Computed values

We ran PBEsol on tetragonal Ga2SbP (P-4m2) (remark: doubtful: it includes the strain energy of another functional's geometry) and found that its mixing enthalpy with respect to F-43m GaSb and F-43m GaP is 63.44 meV/atom.